Calculated properties

At the r2SCAN level, La2Mg4PdAg [Amm2] shows a number of electrons in occupied 5d states per La atom of 2.7, a La 5d-band center vs. EF (occupied states) of -1.64 eV, a number of electrons in occupied 4f states per La atom of 0.1, a La 4f-band center vs. EF (occupied states) of -1.34 eV, a number of electrons in occupied 4d states per Pd atom of 9.5 and a Pd 4d-band center vs. EF (occupied states) of -3.32 eV.
At the r2SCAN level, Y3GaO [Cmcm] shows a number of electrons in occupied 4d states per Y atom of 1.9, an Y 4d-band center vs. EF (occupied states) of -1.94 eV, a number of electrons in occupied 4s states per Ga atom of 1.2, a Ga 4s-band center vs. EF (occupied states) of -6.21 eV, a number of electrons in occupied 4p states per Ga atom of 2.5 and a Ga 4p-band center vs. EF (occupied states) of -1.64 eV.
According to r2SCAN+U, Nd2CoPtO6 [P21/c] has a number of electrons in occupied 2p states per O atom of 4.9 and a barycentre of the filled part of the O 2p band referenced to the valence band edge Ev of -3.22 eV.
At the r2SCAN level, GdYB8 [Cmmm] shows a number of electrons in occupied 5d states per Gd atom of 1.9, a Gd 5d-band center vs. EF (occupied states) of -4.12 eV, a number of electrons in occupied 4f states per Gd atom of 7.1, a Gd 4f-band center vs. EF (occupied states) of -5.16 eV, a number of electrons in occupied 4d states per Y atom of 1.8 and an Y 4d-band center vs. EF (occupied states) of -3.97 eV.
According to r2SCAN+U, PaPuO4 [R-3m] has a number of electrons in occupied 5f states per Pu atom of 5.2, a barycentre of the filled part of the Pu 5f band referenced to the valence band edge Ev of -0.75 eV, a number of electrons in occupied 2p states per O atom of 4.6 and a barycentre of the filled part of the O 2p band referenced to the valence band edge Ev of -4.47 eV.
According to r2SCAN+rVV10, K4AuOBr [Cmcm] has a number of electrons in occupied 3p states per K atom of 6.0, a barycentre of the filled part of the K 3p band referenced to the valence band edge Ev of -14.07 eV, a number of electrons in occupied 5d states per Au atom of 9.9, a barycentre of the filled part of the Au 5d band referenced to the valence band edge Ev of -3.40 eV, a number of electrons in occupied 2p states per O atom of 5.4 and a barycentre of the filled part of the O 2p band referenced to the valence band edge Ev of -0.51 eV.
At the r2SCAN level, Ti8WSb2 [Immm] shows a number of electrons in occupied 3d states per Ti atom of 3.0, a Ti 3d-band center vs. EF (occupied states) of -1.44 eV, a number of electrons in occupied 5d states per W atom of 5.2, a W 5d-band center vs. EF (occupied states) of -2.08 eV, a number of electrons in occupied 5s states per Sb atom of 1.5 and a Sb 5s-band center vs. EF (occupied states) of -10.74 eV.
According to r2SCAN+U, Ca2Fe(BO3)2 [C2/m] has a number of electrons in occupied 3d states per Fe atom of 6.2, a barycentre of the filled part of the Fe 3d band referenced to the valence band edge Ev of -3.41 eV, a number of electrons in occupied 2p states per B atom of 1.1, a barycentre of the filled part of the B 2p band referenced to the valence band edge Ev of -6.15 eV, a number of electrons in occupied 2p states per O atom of 5.1 and a barycentre of the filled part of the O 2p band referenced to the valence band edge Ev of -4.41 eV.
According to r2SCAN, trititanium aluminide [Pmmn] has a number of electrons in occupied 3d states per Ti atom of 2.9, a Ti 3d-band center vs. EF (occupied states) of -1.29 eV, a number of electrons in occupied 3p states per Al atom of 2.7 and an Al 3p-band center vs. EF (occupied states) of -2.41 eV.
According to r2SCAN, TiRuRhZn [P4mm] has a number of electrons in occupied 3d states per Zn atom of 10 and a Zn 3d-band center vs. EF (occupied states) of -6.88 eV.
According to r2SCAN, Sr2PdGa3Sn4 [P-4m2] has a number of electrons in occupied 4d states per Pd atom of 9.5, a Pd 4d-band center vs. EF (occupied states) of -2.93 eV, a number of electrons in occupied 4s states per Ga atom of 1.2, a Ga 4s-band center vs. EF (occupied states) of -6.64 eV, a number of electrons in occupied 4p states per Ga atom of 2.3 and a Ga 4p-band center vs. EF (occupied states) of -3.71 eV.
At the r2SCAN level, SrPbCdO2Cl2 [Cm] shows a number of electrons in occupied 2p states per O atom of 5.2, a barycentre of the filled part of the O 2p band referenced to the valence band edge Ev of -1.83 eV, a number of electrons in occupied 3p states per Cl atom of 5.7 and a barycentre of the filled part of the Cl 3p band referenced to the valence band edge Ev of -2.61 eV.
At the r2SCAN level, Y2Fe2B2CN [P4mm] shows a number of electrons in occupied 2p states per C atom of 3.3, a C 2p-band center vs. EF (occupied states) of -2.93 eV, a number of electrons in occupied 2p states per N atom of 4.1 and a N 2p-band center vs. EF (occupied states) of -4.55 eV.
According to r2SCAN, Zr3ZnIn [P21/m] has a number of electrons in occupied 4d states per Zr atom of 3.2, a Zr 4d-band center vs. EF (occupied states) of -1.47 eV, a number of electrons in occupied 3d states per Zn atom of 9.9, a Zn 3d-band center vs. EF (occupied states) of -7.35 eV, a number of electrons in occupied 5s states per In atom of 1.2 and an In 5s-band center vs. EF (occupied states) of -6.10 eV.
At the r2SCAN+U level, Sr2NiRhO6 [P21/c] shows a number of electrons in occupied 3d states per Ni atom of 8.1, a barycentre of the filled part of the Ni 3d band referenced to the valence band edge Ev of -2.85 eV, a number of electrons in occupied 4d states per Rh atom of 6.5, a barycentre of the filled part of the Rh 4d band referenced to the valence band edge Ev of -4.77 eV, a number of electrons in occupied 2p states per O atom of 5.0 and a barycentre of the filled part of the O 2p band referenced to the valence band edge Ev of -2.24 eV.
At the r2SCAN+U level, Fe3V2W(PO4)6 [R3] shows a number of electrons in occupied 3d states per Fe atom of 5.6, a barycentre of the filled part of the Fe 3d band referenced to the valence band edge Ev of -7.50 eV, a number of electrons in occupied 3d states per V atom of 3.4, a barycentre of the filled part of the V 3d band referenced to the valence band edge Ev of -0.88 eV, a number of electrons in occupied 5d states per W atom of 3.3 and a barycentre of the filled part of the W 5d band referenced to the valence band edge Ev of -6.30 eV.
According to r2SCAN, EuVO2(SeO3)2 [P-1] has a number of electrons in occupied 5d states per Eu atom of 1.1, a barycentre of the filled part of the Eu 5d band referenced to the valence band edge Ev of -3.34 eV, a number of electrons in occupied 4f states per Eu atom of 6.2, a barycentre of the filled part of the Eu 4f band referenced to the valence band edge Ev of -1.06 eV, a number of electrons in occupied 3d states per V atom of 2.9 and a barycentre of the filled part of the V 3d band referenced to the valence band edge Ev of -3.26 eV.
At the r2SCAN level, Sc3PbC [Pm-3m] shows a number of electrons in occupied 3d states per Sc atom of 1.8, a Sc 3d-band center vs. EF (occupied states) of -2.45 eV, a number of electrons in occupied 6s states per Pb atom of 1.5, a Pb 6s-band center vs. EF (occupied states) of -9.56 eV, a number of electrons in occupied 6p states per Pb atom of 3.4 and a Pb 6p-band center vs. EF (occupied states) of -2.84 eV.
According to r2SCAN, Fe4RuIr3 [I4/mmm] has a number of electrons in occupied 3d states per Fe atom of 6.4, a Fe 3d-band center vs. EF (occupied states) of -3.55 eV, a number of electrons in occupied 4d states per Ru atom of 7.5, a Ru 4d-band center vs. EF (occupied states) of -2.51 eV, a number of electrons in occupied 5d states per Ir atom of 8.1 and an Ir 5d-band center vs. EF (occupied states) of -3.26 eV.
According to r2SCAN+rVV10, Rb2Pb2Te2S [C2/m] has a number of electrons in occupied 4p states per Rb atom of 6.0, a barycentre of the filled part of the Rb 4p band referenced to the valence band edge Ev of -11.57 eV, a number of electrons in occupied 6s states per Pb atom of 1.9, a barycentre of the filled part of the Pb 6s band referenced to the valence band edge Ev of -7.74 eV, a number of electrons in occupied 6p states per Pb atom of 1.8 and a number of electrons in occupied 5s states per Te atom of 1.8.
According to r2SCAN+U, Yb2Cu(SO4)2(TeO3)2 [P-1] has a number of electrons in occupied 5d states per Yb atom of 1.2, a barycentre of the filled part of the Yb 5d band referenced to the valence band edge Ev of -3.82 eV, a number of electrons in occupied 4f states per Yb atom of 13, a barycentre of the filled part of the Yb 4f band referenced to the valence band edge Ev of -1.44 eV, a number of electrons in occupied 3d states per Cu atom of 9.2 and a barycentre of the filled part of the Cu 3d band referenced to the valence band edge Ev of -3.02 eV.
At the r2SCAN level, Pd2PtAgB [P4/mmm] shows a number of electrons in occupied 4d states per Pd atom of 9.3, a Pd 4d-band center vs. EF (occupied states) of -3.02 eV, a number of electrons in occupied 5d states per Pt atom of 9.0, a Pt 5d-band center vs. EF (occupied states) of -3.31 eV, a number of electrons in occupied 4d states per Ag atom of 9.9 and an Ag 4d-band center vs. EF (occupied states) of -3.79 eV.
At the r2SCAN level, LiTlP2O7 [P21] shows a number of electrons in occupied 6s states per Tl atom of 0.7, a barycentre of the filled part of the Tl 6s band referenced to the valence band edge Ev of -6.05 eV, a number of electrons in occupied 6p states per Tl atom of 0.7, a barycentre of the filled part of the Tl 6p band referenced to the valence band edge Ev of -4.28 eV, a number of electrons in occupied 3p states per P atom of 1.1 and a barycentre of the filled part of the P 3p band referenced to the valence band edge Ev of -5.12 eV.
At the r2SCAN level, TlHPO3 [P21/c] shows a number of electrons in occupied 6s states per Tl atom of 1.9, a barycentre of the filled part of the Tl 6s band referenced to the valence band edge Ev of -2.75 eV, a number of electrons in occupied 6p states per Tl atom of 0.5, a barycentre of the filled part of the Tl 6p band referenced to the valence band edge Ev of -3.20 eV, a number of electrons in occupied 1s states per H atom of 0.4 and a barycentre of the filled part of the H 1s band referenced to the valence band edge Ev of -8.17 eV.